First-principles data

Mo in Im-3m, cleavage through a sheet of In on Mo sites in the (100) plane, 2.52 In per nm² or 1 per 4 primitive cells of the plane, neutral cell, cut between atomic planes 1.58 Å apart by PBEsol on rescaled r2SCAN geometries (remark: not checked against measurements; may be of another magnetic state) → change in unrelaxed cleavage energy per In atom with respect to the pristine crystal -2.72 eV, maximum traction under rigid separation (estimated at the r2SCAN peak-traction opening) 37.0 GPa, peak traction change Δσ_max/σ_max,0 relative to the pure crystal (estimated at the r²SCAN peak opening) -12.4 %